Relaxed structures from a DFT study of the etch step *La + *OH + HF(g) → *La-F + H2O(g) (HF turning OH into H2O) on hydroxylated hexagonal La2O3(0001), with 10.0 OH per nm²

They can include metastable forms, forms that only their symmetry keeps from distorting, and reference structures, such as a clean host or a free molecule. Many lattices were held, and may come from another functional. Learned potentials proposed many of the starting structures, and made any amorphous part.

A slab (1 F, 13 H, 36 La and 60 O atoms), relaxed in r2SCAN+rVV10 with the first 45 atoms held:
110
Lattice="11.7859 0 0 -5.893 10.2069 0 0 0 27.5" pbc="T T F"
O 1.963 1.134 6
O 5.891 1.134 6
O 9.82 1.134 6
O -0.001 4.536 6
O 3.927 4.536 6
O 7.856 4.536 6
O -1.966 7.938 6
O 1.963 7.938 6
O 5.891 7.938 6
La -0.001 2.267 6.603
La 3.928 2.267 6.603
La 7.856 2.267 6.603
La -1.965 5.67 6.603
La 1.963 5.67 6.603
La 5.892 5.67 6.603
La -3.93 9.072 6.603
La -0.001 9.072 6.603
La 3.928 9.072 6.603
O 3.926 0 8.106
O 7.855 0 8.106
O 11.784 0 8.106
O 1.962 3.402 8.106
O 5.891 3.402 8.106
O 9.82 3.402 8.106
O -0.002 6.805 8.106
O 3.926 6.805 8.106
O 7.855 6.805 8.106
La 1.96 1.131 9.585
La 5.888 1.131 9.585
La 9.817 1.131 9.585
La -0.005 4.533 9.585
La 3.924 4.533 9.585
La 7.853 4.533 9.585
La -1.969 7.936 9.585
La 1.96 7.936 9.585
La 5.888 7.936 9.585
O -0.004 2.265 10.241
O 3.924 2.265 10.241
O 7.853 2.265 10.241
O -1.968 5.668 10.241
O 1.96 5.668 10.241
O 5.889 5.668 10.241
O -3.933 9.07 10.241
O -0.004 9.07 10.241
O 3.924 9.07 10.241
O 5.883 1.042 12.026
O 1.892 1.16 12.038
O 5.883 7.934 11.963
O 9.888 1.175 12.051
O 3.971 4.576 12.096
O 7.778 4.579 12.069
O -1.913 7.88 12.124
O 1.942 7.904 12.134
O 0.001 4.56 12.251
La 3.903 2.22 12.663
La 7.863 2.232 12.686
La 2.04 5.64 12.749
La 5.889 5.778 12.728
La -3.964 9.076 12.745
La -0.001 9.063 12.659
La 3.993 9.113 12.75
La -0.002 2.248 12.805
La -2.063 5.622 12.762
O 5.842 2.823 14.178
O 6.029 9.874 14.224
O 2.503 3.178 14.322
O 9.206 3.306 14.298
O -4.04 7.159 14.303
O 4.035 7.295 14.328
O 3.67 0.164 14.415
O 8.103 0.277 14.441
H 5.877 3.695 14.66
O 0.052 8.682 15.021
O 1.74 5.799 15.14
O -1.656 5.883 15.132
O 5.849 5.201 15.232
O -0.068 2.373 15.34
La 5.876 0.817 15.654
La 1.941 1.303 15.717
La 5.904 7.815 15.734
La 8.071 4.713 15.828
La 9.666 1.443 15.879
La 3.689 4.57 15.863
La -1.989 8.018 15.935
La 2.117 7.956 15.901
La -0.012 4.634 16.191
O 4.166 2.251 16.698
O 7.372 2.464 16.685
O 4.185 9.345 16.691
O -4.119 9.412 16.894
O 3.886 6.543 17.256
O -3.863 6.703 17.301
O 0.073 6.893 17.281
O 1.837 3.525 17.384
O -1.96 3.742 17.352
H 7.704 2.26 17.574
H 4.084 9.524 17.636
O -1.097 9.705 17.581
H 4.138 2.244 17.66
H -4.081 8.866 17.688
O 1.436 9.716 17.676
H 0.491 9.727 18.007
H 7.936 0.173 18.116
H 9.649 3.206 18.137
H -1.794 10.138 18.081
H 7.998 6.48 18.235
H 3.879 6.734 18.198
H 0.019 7.245 18.175
F 9.113 1.195 18.289
H 1.958 3.458 18.336

A slab (1 F, 13 H, 36 La and 60 O atoms), relaxed in r2SCAN+rVV10 with the first 45 atoms held:
110
Lattice="11.7859 0 0 -5.893 10.2069 0 0 0 27.5" pbc="T T F"
O 1.963 1.134 6
O 5.891 1.134 6
O 9.82 1.134 6
O -0.001 4.536 6
O 3.927 4.536 6
O 7.856 4.536 6
O -1.966 7.938 6
O 1.963 7.938 6
O 5.891 7.938 6
La -0.001 2.267 6.603
La 3.928 2.267 6.603
La 7.856 2.267 6.603
La -1.965 5.67 6.603
La 1.963 5.67 6.603
La 5.892 5.67 6.603
La -3.93 9.072 6.603
La -0.001 9.072 6.603
La 3.928 9.072 6.603
O 3.926 0 8.106
O 7.855 0 8.106
O 11.784 0 8.106
O 1.962 3.402 8.106
O 5.891 3.402 8.106
O 9.82 3.402 8.106
O -0.002 6.805 8.106
O 3.926 6.805 8.106
O 7.855 6.805 8.106
La 1.96 1.131 9.585
La 5.888 1.131 9.585
La 9.817 1.131 9.585
La -0.005 4.533 9.585
La 3.924 4.533 9.585
La 7.853 4.533 9.585
La -1.969 7.936 9.585
La 1.96 7.936 9.585
La 5.888 7.936 9.585
O -0.004 2.265 10.241
O 3.924 2.265 10.241
O 7.853 2.265 10.241
O -1.968 5.668 10.241
O 1.96 5.668 10.241
O 5.889 5.668 10.241
O -3.933 9.07 10.241
O -0.004 9.07 10.241
O 3.924 9.07 10.241
O 5.868 1.048 12.015
O 1.897 1.139 12.042
O 9.897 1.18 12.035
O 5.869 7.928 11.968
O 3.955 4.575 12.116
O 7.77 4.576 12.064
O -1.89 7.891 12.116
O 1.942 7.915 12.112
O 0.017 4.563 12.296
La 3.894 2.216 12.681
La 7.852 2.225 12.679
La -2.068 5.641 12.726
La 5.895 5.771 12.718
La -3.951 9.045 12.741
La 0.017 9.085 12.692
La 0.005 2.24 12.782
La 2.046 5.672 12.767
La 3.969 9.121 12.759
O 5.817 2.804 14.202
O 8.116 0.343 14.314
O 9.215 3.3 14.323
O -4.053 7.064 14.257
O 6.102 9.794 14.259
O 3.692 0.126 14.418
O 2.436 3.157 14.351
O 3.974 7.422 14.424
H 5.852 3.685 14.663
O -1.625 5.897 15.046
O 0.136 8.677 15.08
O 5.791 5.214 15.208
O 1.799 5.806 15.17
O -0.126 2.233 15.296
La 1.898 1.198 15.691
La 8.058 4.78 15.743
La 5.901 7.814 15.72
La 5.882 0.819 15.756
La 9.557 1.419 15.856
La 3.673 4.51 15.905
La -0.008 4.525 15.975
La -1.917 7.978 15.978
La 2.103 7.93 16.088
O 7.27 2.661 16.683
O 4.089 2.162 16.758
O 4.392 9.437 16.829
O -4.013 9.341 16.908
F 7.775 0.125 17.153
O -0.088 6.66 17.244
O -1.929 3.605 17.296
O 3.897 6.533 17.306
O -3.809 6.648 17.33
O 1.779 3.518 17.378
H 7.46 2.453 17.604
O -0.937 9.588 17.612
H 3.874 2.2 17.695
H -4.032 8.753 17.673
H 4.211 9.322 17.768
H -2.03 3.708 18.247
H 0.107 6.84 18.168
H -1.605 10.003 18.167
H 1.721 3.543 18.338
H 8.061 6.44 18.266
H 3.846 6.588 18.265
H 0.379 8.844 18.476
O 1.25 8.502 18.825
H 1.766 9.318 18.766

A slab (1 F, 13 H, 36 La and 60 O atoms), relaxed in r2SCAN+rVV10 with the first 45 atoms held:
110
Lattice="11.7859 0 0 -5.893 10.2069 0 0 0 27.5" pbc="T T F"
O 1.963 1.134 6
O 5.891 1.134 6
O 9.82 1.134 6
O -0.001 4.536 6
O 3.927 4.536 6
O 7.856 4.536 6
O -1.966 7.938 6
O 1.963 7.938 6
O 5.891 7.938 6
La -0.001 2.267 6.603
La 3.928 2.267 6.603
La 7.856 2.267 6.603
La -1.965 5.67 6.603
La 1.963 5.67 6.603
La 5.892 5.67 6.603
La -3.93 9.072 6.603
La -0.001 9.072 6.603
La 3.928 9.072 6.603
O 3.926 0 8.106
O 7.855 0 8.106
O 11.784 0 8.106
O 1.962 3.402 8.106
O 5.891 3.402 8.106
O 9.82 3.402 8.106
O -0.002 6.805 8.106
O 3.926 6.805 8.106
O 7.855 6.805 8.106
La 1.96 1.131 9.585
La 5.888 1.131 9.585
La 9.817 1.131 9.585
La -0.005 4.533 9.585
La 3.924 4.533 9.585
La 7.853 4.533 9.585
La -1.969 7.936 9.585
La 1.96 7.936 9.585
La 5.888 7.936 9.585
O -0.004 2.265 10.241
O 3.924 2.265 10.241
O 7.853 2.265 10.241
O -1.968 5.668 10.241
O 1.96 5.668 10.241
O 5.889 5.668 10.241
O -3.933 9.07 10.241
O -0.004 9.07 10.241
O 3.924 9.07 10.241
O 5.875 1.049 12.011
O 1.89 1.157 12.038
O 9.895 1.183 12.044
O 5.882 7.935 11.968
O 3.967 4.573 12.112
O 7.775 4.575 12.076
O -1.901 7.875 12.122
O 1.946 7.906 12.131
O -0.001 4.556 12.254
La 3.899 2.213 12.681
La 7.852 2.219 12.689
La -2.065 5.628 12.742
La 5.888 5.78 12.728
La -3.949 9.07 12.741
La 0.006 9.077 12.662
La 3.986 9.121 12.746
La 0 2.248 12.804
La 2.034 5.642 12.754
O 5.837 2.776 14.211
O 2.465 3.165 14.332
O -4.027 7.12 14.3
O -5.689 9.863 14.254
O 3.637 0.121 14.41
O 8.138 0.273 14.387
O 9.151 3.264 14.354
O 4.032 7.359 14.356
H 5.861 3.657 14.67
O 0.059 8.685 15.007
O 1.754 5.795 15.142
O -1.646 5.852 15.103
O 5.813 5.197 15.214
O -0.135 2.347 15.348
La 1.878 1.248 15.684
La 5.911 7.83 15.736
La 5.891 0.798 15.761
La 8.045 4.743 15.796
La 9.572 1.432 15.909
La 3.669 4.547 15.884
La -1.974 7.983 15.901
La 2.113 7.991 15.907
La -0.003 4.62 16.171
O 4.108 2.201 16.711
O 7.321 2.58 16.736
O 4.484 9.504 16.812
O -3.984 9.4 16.933
O 3.895 6.625 17.229
O 7.923 6.671 17.309
O 0.03 6.885 17.256
O 1.75 10.046 17.28
O -1.942 3.646 17.378
O 1.837 3.574 17.422
O -1.181 9.689 17.643
H 3.991 2.194 17.667
H 7.438 2.313 17.655
H -4.073 8.842 17.713
H 4.037 9.37 17.655
H -2.032 10.015 17.956
H 0.084 7.282 18.138
H 3.879 6.679 18.19
H 1.392 9.801 18.15
H 9.627 3.672 18.314
H -3.773 6.542 18.259
H 1.894 3.496 18.378
H -0.464 9.26 18.588
F 0.241 8.864 19.317

A slab (1 F, 13 H, 36 La and 60 O atoms), relaxed in r2SCAN+rVV10 with the first 45 atoms held:
110
Lattice="11.7859 0 0 -5.893 10.2069 0 0 0 27.5" pbc="T T F"
O 1.963 1.134 6
O 5.891 1.134 6
O 9.82 1.134 6
O -0.001 4.536 6
O 3.927 4.536 6
O 7.856 4.536 6
O -1.966 7.938 6
O 1.963 7.938 6
O 5.891 7.938 6
La -0.001 2.267 6.603
La 3.928 2.267 6.603
La 7.856 2.267 6.603
La -1.965 5.67 6.603
La 1.963 5.67 6.603
La 5.892 5.67 6.603
La -3.93 9.072 6.603
La -0.001 9.072 6.603
La 3.928 9.072 6.603
O 3.926 0 8.106
O 7.855 0 8.106
O 11.784 0 8.106
O 1.962 3.402 8.106
O 5.891 3.402 8.106
O 9.82 3.402 8.106
O -0.002 6.805 8.106
O 3.926 6.805 8.106
O 7.855 6.805 8.106
La 1.96 1.131 9.585
La 5.888 1.131 9.585
La 9.817 1.131 9.585
La -0.005 4.533 9.585
La 3.924 4.533 9.585
La 7.853 4.533 9.585
La -1.969 7.936 9.585
La 1.96 7.936 9.585
La 5.888 7.936 9.585
O -0.004 2.265 10.241
O 3.924 2.265 10.241
O 7.853 2.265 10.241
O -1.968 5.668 10.241
O 1.96 5.668 10.241
O 5.889 5.668 10.241
O -3.933 9.07 10.241
O -0.004 9.07 10.241
O 3.924 9.07 10.241
O 5.875 1.058 12.011
O 1.88 1.151 12.043
O 9.9 1.184 12.041
O 5.882 7.937 11.955
O 3.958 4.572 12.115
O 7.782 4.562 12.085
O -1.894 7.87 12.094
O 1.942 7.923 12.126
O 0.001 4.549 12.265
La 3.891 2.219 12.677
La 7.856 2.213 12.696
La -2.067 5.639 12.745
La 5.889 5.781 12.726
La -3.935 9.034 12.714
La -0.007 9.087 12.676
La 3.986 9.116 12.744
La -0.004 2.252 12.796
La 2.038 5.663 12.752
O 5.82 2.788 14.213
O -4.031 7.054 14.249
O -5.642 9.854 14.242
O 3.679 0.115 14.336
O 2.415 3.144 14.345
O 4.046 7.329 14.302
O 8.14 0.284 14.398
O 9.213 3.244 14.355
H 5.862 3.674 14.665
O 0.069 8.689 15.02
O 1.76 5.81 15.132
O -1.606 5.852 15.107
O 5.823 5.192 15.211
O -0.11 2.292 15.506
La 1.86 1.095 15.567
La 5.909 7.776 15.74
La 5.84 0.808 15.765
La 8.063 4.751 15.765
La 3.68 4.563 15.864
La 2.127 8.002 15.925
La 9.54 1.44 15.953
La -1.908 7.971 16.019
La 0.014 4.596 16.118
O 7.26 2.607 16.74
O 4.412 9.468 16.735
O 3.861 2.245 16.778
O -4.042 9.331 16.915
O 4.009 6.642 17.138
O 0.006 6.871 17.241
O 7.941 6.631 17.315
O 1.71 10.031 17.312
O -1.959 3.672 17.368
O -1.161 9.783 17.536
H 4.067 9.305 17.621
H 4.054 2.087 17.709
H 7.404 2.393 17.669
H -4.077 8.796 17.715
O 1.94 4.361 17.801
H -1.995 10.097 17.901
H 1.103 9.88 18.049
H 3.704 6.633 18.058
H 0.247 6.972 18.17
H -2.14 3.784 18.305
H 7.932 6.458 18.262
H 2.071 3.603 18.378
H 2.015 5.462 18.586
F 2.115 6.339 19.142

A slab (1 F, 13 H, 36 La and 60 O atoms), relaxed in r2SCAN+rVV10 with the first 45 atoms held:
110
Lattice="11.7859 0 0 -5.893 10.2069 0 0 0 27.5" pbc="T T F"
O 1.963 1.134 6
O 5.891 1.134 6
O 9.82 1.134 6
O -0.001 4.536 6
O 3.927 4.536 6
O 7.856 4.536 6
O -1.966 7.938 6
O 1.963 7.938 6
O 5.891 7.938 6
La -0.001 2.267 6.603
La 3.928 2.267 6.603
La 7.856 2.267 6.603
La -1.965 5.67 6.603
La 1.963 5.67 6.603
La 5.892 5.67 6.603
La -3.93 9.072 6.603
La -0.001 9.072 6.603
La 3.928 9.072 6.603
O 3.926 0 8.106
O 7.855 0 8.106
O 11.784 0 8.106
O 1.962 3.402 8.106
O 5.891 3.402 8.106
O 9.82 3.402 8.106
O -0.002 6.805 8.106
O 3.926 6.805 8.106
O 7.855 6.805 8.106
La 1.96 1.131 9.585
La 5.888 1.131 9.585
La 9.817 1.131 9.585
La -0.005 4.533 9.585
La 3.924 4.533 9.585
La 7.853 4.533 9.585
La -1.969 7.936 9.585
La 1.96 7.936 9.585
La 5.888 7.936 9.585
O -0.004 2.265 10.241
O 3.924 2.265 10.241
O 7.853 2.265 10.241
O -1.968 5.668 10.241
O 1.96 5.668 10.241
O 5.889 5.668 10.241
O -3.933 9.07 10.241
O -0.004 9.07 10.241
O 3.924 9.07 10.241
O 5.892 1.056 12.021
O 1.884 1.165 12.033
O 9.894 1.16 12.045
O 5.883 7.919 11.966
O 3.977 4.582 12.099
O 7.797 4.574 12.092
O -1.917 7.895 12.101
O 1.93 7.903 12.128
O -0.021 4.557 12.254
La 3.908 2.218 12.675
La 7.869 2.22 12.691
La 2.026 5.634 12.738
La 5.896 5.764 12.73
La -3.952 9.086 12.732
La -0.006 9.081 12.662
La 3.975 9.092 12.745
La -0.004 2.249 12.8
La -2.068 5.661 12.765
O 5.868 2.858 14.179
O 5.989 9.805 14.234
O 2.473 3.221 14.29
O -4.029 7.16 14.265
O 3.643 0.221 14.375
O 8.153 0.225 14.391
O 9.197 3.204 14.381
O 4.01 7.254 14.368
H 5.873 3.699 14.701
O -0.005 8.683 15
O -1.699 5.836 15.137
O 1.668 5.809 15.102
O -0.084 2.29 15.325
O 5.842 5.25 15.311
La 5.886 0.813 15.742
La 1.995 1.348 15.739
La 5.959 7.878 15.661
La 3.65 4.641 15.799
La 8.06 4.686 15.847
La 9.646 1.354 15.862
La 2.037 7.988 15.888
La -1.985 7.995 16.014
La -0.025 4.583 16.148
O 4.228 2.363 16.652
O 7.436 2.471 16.712
O -4.121 9.408 16.848
O 4.252 9.232 16.852
O -0.028 6.881 17.231
O 1.866 3.451 17.296
O 7.915 6.649 17.308
O -1.902 3.575 17.389
O 1.669 9.938 17.376
O -1.179 9.784 17.507
H 7.522 2.184 17.628
H 3.975 2.416 17.581
O 3.292 6.399 17.586
H 3.668 9.374 17.614
H -4.135 9.045 17.739
H 0.953 9.774 18.008
H 4.07 0.017 18.068
H 3.905 6.933 18.103
H 1.852 3.81 18.196
H 0.141 6.904 18.18
H 9.723 3.553 18.336
H 7.939 6.594 18.269
H 2.396 5.901 18.518
F 1.721 5.492 19.177

A slab (1 F, 11 H, 36 La and 59 O atoms), relaxed in r2SCAN+rVV10 with the first 45 atoms held:
107
Lattice="11.7859 0 0 -5.893 10.2069 0 0 0 27.5" pbc="T T F"
O 1.963 1.134 6
O 5.891 1.134 6
O 9.82 1.134 6
O -0.001 4.536 6
O 3.927 4.536 6
O 7.856 4.536 6
O -1.966 7.938 6
O 1.963 7.938 6
O 5.891 7.938 6
La -0.001 2.267 6.603
La 3.928 2.267 6.603
La 7.856 2.267 6.603
La -1.965 5.67 6.603
La 1.963 5.67 6.603
La 5.892 5.67 6.603
La -3.93 9.072 6.603
La -0.001 9.072 6.603
La 3.928 9.072 6.603
O 3.926 0 8.106
O 7.855 0 8.106
O 11.784 0 8.106
O 1.962 3.402 8.106
O 5.891 3.402 8.106
O 9.82 3.402 8.106
O -0.002 6.805 8.106
O 3.926 6.805 8.106
O 7.855 6.805 8.106
La 1.96 1.131 9.585
La 5.888 1.131 9.585
La 9.817 1.131 9.585
La -0.005 4.533 9.585
La 3.924 4.533 9.585
La 7.853 4.533 9.585
La -1.969 7.936 9.585
La 1.96 7.936 9.585
La 5.888 7.936 9.585
O -0.004 2.265 10.241
O 3.924 2.265 10.241
O 7.853 2.265 10.241
O -1.968 5.668 10.241
O 1.96 5.668 10.241
O 5.889 5.668 10.241
O -3.933 9.07 10.241
O -0.004 9.07 10.241
O 3.924 9.07 10.241
O 5.879 1.05 12.013
O 1.889 1.16 12.045
O 9.893 1.181 12.044
O 5.888 7.931 11.955
O 3.969 4.567 12.103
O 7.782 4.57 12.084
O -1.913 7.88 12.118
O 1.938 7.908 12.119
O 0 4.563 12.272
La 3.905 2.215 12.678
La 7.854 2.219 12.688
La 5.883 5.78 12.734
La -3.959 9.069 12.742
La 0 9.074 12.659
La 3.986 9.107 12.74
La -0.004 2.251 12.794
La -2.07 5.638 12.751
La 2.05 5.655 12.756
O 5.846 2.788 14.208
O 2.493 3.176 14.344
O -4.047 7.118 14.283
O 4.043 7.277 14.276
O 6.043 9.831 14.252
O 3.637 0.132 14.405
O 8.143 0.249 14.396
O 9.175 3.244 14.36
H 5.866 3.658 14.686
O 0.052 8.656 14.991
O -1.671 5.846 15.125
O 1.739 5.793 15.15
O -0.106 2.324 15.334
O 5.831 5.192 15.264
La 1.924 1.263 15.697
La 5.9 7.812 15.717
La 5.888 0.774 15.756
La 8.056 4.713 15.818
La 9.61 1.401 15.874
La 3.67 4.563 15.878
La -1.985 8.001 15.929
La 2.099 7.984 15.913
La -0.01 4.601 16.141
O 4.145 2.233 16.722
O 7.39 2.501 16.733
O 4.314 9.39 16.768
O -4.093 9.381 16.889
F 3.874 6.611 17.136
O 7.93 6.658 17.311
O 0.066 6.867 17.269
O -1.909 3.614 17.384
O 1.83 3.555 17.4
O 1.651 9.92 17.38
H 3.912 9.298 17.641
O -1.14 9.659 17.551
H 4.038 2.207 17.678
H 7.488 2.22 17.651
H -4.088 8.867 17.703
H 0.922 9.767 17.999
H -1.902 10.07 17.97
H -0.02 7.283 18.133
H 9.649 3.608 18.318
H 7.944 6.544 18.267
H 1.913 3.506 18.357

A slab (1 F, 11 H, 36 La and 59 O atoms), relaxed in r2SCAN+rVV10 with the first 45 atoms held:
107
Lattice="11.7859 0 0 -5.893 10.2069 0 0 0 27.5" pbc="T T F"
O 1.963 1.134 6
O 5.892 1.134 6
O 9.82 1.134 6
O -0.001 4.536 6
O 3.927 4.536 6
O 7.856 4.536 6
O -1.966 7.938 6
O 1.963 7.938 6
O 5.892 7.938 6
La -0.001 2.267 6.603
La 3.928 2.267 6.603
La 7.856 2.267 6.603
La -1.965 5.67 6.603
La 1.963 5.67 6.603
La 5.892 5.67 6.603
La -3.93 9.072 6.603
La -0.001 9.072 6.603
La 3.928 9.072 6.603
O 3.926 0 8.106
O 7.855 0 8.106
O 11.784 0 8.106
O 1.962 3.402 8.106
O 5.891 3.402 8.106
O 9.82 3.402 8.106
O -0.002 6.805 8.106
O 3.926 6.805 8.106
O 7.855 6.805 8.106
La 1.96 1.131 9.585
La 5.888 1.131 9.585
La 9.817 1.131 9.585
La -0.005 4.533 9.585
La 3.924 4.533 9.585
La 7.853 4.533 9.585
La -1.969 7.936 9.585
La 1.96 7.936 9.585
La 5.888 7.936 9.585
O -0.004 2.265 10.241
O 3.924 2.265 10.241
O 7.853 2.265 10.241
O -1.968 5.668 10.241
O 1.96 5.668 10.241
O 5.889 5.668 10.241
O -3.933 9.07 10.241
O -0.004 9.07 10.241
O 3.924 9.07 10.241
O 5.885 1.047 12.011
O 1.891 1.166 12.046
O 9.888 1.172 12.046
O 5.885 7.927 11.96
O 3.981 4.576 12.093
O 7.788 4.573 12.086
O -1.927 7.89 12.124
O 1.933 7.894 12.124
O -0.004 4.57 12.268
La 3.914 2.222 12.672
La 7.856 2.219 12.676
La 5.89 5.78 12.738
La -3.982 9.085 12.747
La 0.001 9.067 12.656
La -0.005 2.252 12.785
La -2.066 5.642 12.756
La 2.052 5.643 12.762
La 3.981 9.098 12.756
O 5.873 2.785 14.197
O 5.936 9.844 14.234
O 2.531 3.224 14.325
O 9.202 3.234 14.341
O -4.043 7.183 14.297
O 4.026 7.25 14.335
O 3.65 0.178 14.401
O 8.138 0.213 14.39
H 5.88 3.658 14.673
O 0.015 8.638 14.991
O -1.696 5.832 15.142
O 5.868 5.186 15.248
O 1.715 5.823 15.157
O -0.041 2.356 15.299
La 5.87 0.772 15.72
La 2 1.347 15.737
La 9.696 1.379 15.788
La 8.067 4.664 15.848
La 5.903 7.822 15.753
La 3.694 4.612 15.875
La -2.052 8.006 15.905
La 2.066 7.996 15.926
La -0.006 4.615 16.148
O 4.22 2.332 16.721
O 7.473 2.392 16.713
O -4.212 9.4 16.825
O 4.226 9.4 16.802
O 3.853 6.604 17.293
O 7.922 6.608 17.277
O 0.017 6.904 17.3
F 1.431 9.866 17.349
O 1.812 3.532 17.375
O -1.874 3.56 17.372
O -1.437 9.815 17.479
H 4.166 1.895 17.582
H 7.539 2.165 17.648
H 4.013 9.228 17.725
H -3.76 9.359 17.676
H -0.685 9.547 18.025
H -3.887 6.797 18.219
H 0.014 7.094 18.242
H 2.133 3.384 18.268
H 9.688 3.521 18.306
H 3.86 6.627 18.254

A slab (1 F, 11 H, 36 La and 59 O atoms), relaxed in r2SCAN+rVV10 with the first 45 atoms held:
107
Lattice="11.7859 0 0 -5.893 10.2069 0 0 0 27.5" pbc="T T F"
O 1.963 1.134 6
O 5.891 1.134 6
O 9.82 1.134 6
O -0.001 4.536 6
O 3.927 4.536 6
O 7.856 4.536 6
O -1.966 7.938 6
O 1.963 7.938 6
O 5.891 7.938 6
La -0.001 2.267 6.603
La 3.928 2.267 6.603
La 7.856 2.267 6.603
La -1.965 5.67 6.603
La 1.963 5.67 6.603
La 5.892 5.67 6.603
La -3.93 9.072 6.603
La -0.001 9.072 6.603
La 3.928 9.072 6.603
O 3.926 0 8.106
O 7.855 0 8.106
O 11.784 0 8.106
O 1.962 3.402 8.106
O 5.891 3.402 8.106
O 9.82 3.402 8.106
O -0.002 6.805 8.106
O 3.926 6.805 8.106
O 7.855 6.805 8.106
La 1.96 1.131 9.585
La 5.888 1.131 9.585
La 9.817 1.131 9.585
La -0.005 4.533 9.585
La 3.924 4.533 9.585
La 7.853 4.533 9.585
La -1.969 7.936 9.585
La 1.96 7.936 9.585
La 5.888 7.936 9.585
O -0.004 2.265 10.241
O 3.924 2.265 10.241
O 7.853 2.265 10.241
O -1.968 5.668 10.241
O 1.96 5.668 10.241
O 5.889 5.668 10.241
O -3.933 9.07 10.241
O -0.004 9.07 10.241
O 3.924 9.07 10.241
O 5.882 1.046 12.005
O 1.887 1.157 12.035
O 9.891 1.184 12.047
O 5.885 7.938 11.965
O 3.971 4.575 12.108
O 7.782 4.575 12.083
O -1.911 7.876 12.124
O 1.942 7.902 12.132
O -0.005 4.558 12.244
La 3.905 2.21 12.67
La 7.847 2.218 12.688
La 5.887 5.784 12.729
La -3.958 9.074 12.743
La 0.004 9.074 12.661
La 3.986 9.117 12.747
La 0.001 2.251 12.798
La -2.062 5.631 12.755
La 2.035 5.638 12.752
O 5.829 2.767 14.217
O 6.045 9.882 14.241
O 2.476 3.173 14.294
O -4.031 7.142 14.312
O 4.04 7.302 14.326
O 3.628 0.138 14.405
O 8.141 0.251 14.394
O 9.152 3.255 14.354
H 5.876 3.649 14.671
O 0.041 8.675 14.997
O -1.648 5.837 15.135
O 5.839 5.188 15.218
O 1.731 5.79 15.151
O -0.116 2.379 15.367
La 1.905 1.281 15.677
La 5.898 7.827 15.743
La 5.874 0.78 15.779
La 3.681 4.562 15.839
La 8.056 4.729 15.818
La 9.605 1.428 15.871
La -2 8.009 15.913
La 2.107 7.995 15.892
La -0.002 4.641 16.224
O 4.101 2.238 16.735
O 7.373 2.518 16.734
O 4.344 9.447 16.78
O -4.088 9.395 16.873
O 3.89 6.587 17.219
F 1.874 3.538 17.283
O 7.922 6.664 17.318
O 0.08 6.892 17.297
O -1.93 3.633 17.404
O 1.679 9.925 17.385
H 3.863 9.379 17.615
O -1.133 9.64 17.56
H 3.914 2.28 17.679
H 7.482 2.255 17.656
H -4.08 8.931 17.716
H 0.955 9.772 18.012
H -1.868 10.087 17.991
H -0.041 7.402 18.105
H 3.872 6.661 18.178
H 9.613 3.615 18.334
H 7.972 6.565 18.273

A slab (1 F, 11 H, 36 La and 59 O atoms), relaxed in r2SCAN+rVV10 with the first 45 atoms held:
107
Lattice="11.7859 0 0 -5.893 10.2069 0 0 0 27.5" pbc="T T F"
O 1.963 1.134 6
O 5.891 1.134 6
O 9.82 1.134 6
O -0.001 4.536 6
O 3.927 4.536 6
O 7.856 4.536 6
O -1.966 7.938 6
O 1.963 7.938 6
O 5.891 7.938 6
La -0.001 2.267 6.603
La 3.928 2.267 6.603
La 7.856 2.267 6.603
La -1.965 5.67 6.603
La 1.963 5.67 6.603
La 5.892 5.67 6.603
La -3.93 9.072 6.603
La -0.001 9.072 6.603
La 3.928 9.072 6.603
O 3.926 0 8.106
O 7.855 0 8.106
O 11.784 0 8.106
O 1.962 3.402 8.106
O 5.891 3.402 8.106
O 9.82 3.402 8.106
O -0.002 6.805 8.106
O 3.926 6.805 8.106
O 7.855 6.805 8.106
La 1.96 1.131 9.585
La 5.888 1.131 9.585
La 9.817 1.131 9.585
La -0.005 4.533 9.585
La 3.924 4.533 9.585
La 7.853 4.533 9.585
La -1.969 7.936 9.585
La 1.96 7.936 9.585
La 5.888 7.936 9.585
O -0.004 2.265 10.241
O 3.924 2.265 10.241
O 7.853 2.265 10.241
O -1.968 5.668 10.241
O 1.96 5.668 10.241
O 5.889 5.668 10.241
O -3.933 9.07 10.241
O -0.004 9.07 10.241
O 3.924 9.07 10.241
O 5.879 1.046 12.006
O 1.891 1.16 12.041
O 9.894 1.18 12.043
O 5.884 7.937 11.963
O 3.97 4.57 12.11
O 7.778 4.577 12.077
O -1.914 7.877 12.123
O 1.941 7.904 12.131
O 0.001 4.559 12.251
La 3.909 2.209 12.679
La 7.851 2.221 12.681
La 5.886 5.784 12.732
La -3.96 9.075 12.746
La -0.002 9.074 12.66
La 3.986 9.115 12.745
La -0.001 2.249 12.798
La -2.062 5.627 12.751
La 2.04 5.643 12.752
O 5.851 2.763 14.216
O 6.035 9.877 14.243
O 2.497 3.168 14.335
O 9.174 3.267 14.321
O -4.044 7.137 14.305
O 4.04 7.298 14.325
O 3.63 0.126 14.409
O 8.156 0.258 14.398
H 5.877 3.643 14.675
O 0.055 8.678 14.995
O 1.729 5.784 15.147
O -1.657 5.854 15.129
O 5.843 5.183 15.225
O -0.098 2.373 15.358
La 1.923 1.28 15.702
La 5.898 7.831 15.742
La 5.911 0.779 15.784
La 9.626 1.429 15.85
La 8.062 4.735 15.803
La 3.685 4.564 15.868
La -1.992 8.021 15.913
La 2.112 7.988 15.892
La -0.003 4.64 16.199
O 4.16 2.242 16.723
O 7.434 2.516 16.731
O 4.349 9.455 16.781
O -4.08 9.392 16.892
O 3.905 6.6 17.229
F -1.952 3.638 17.276
O -3.849 6.667 17.311
O 0.068 6.886 17.289
O 1.842 3.543 17.41
O 1.687 9.899 17.39
H 3.848 9.4 17.606
O -1.124 9.656 17.561
H 4.03 2.223 17.677
H 7.569 2.332 17.668
H -4.075 8.878 17.706
H 0.965 9.76 18.021
H -1.881 10.067 17.988
H -0.04 7.383 18.106
H 3.903 6.726 18.182
H 7.996 6.513 18.259
H 1.939 3.489 18.364
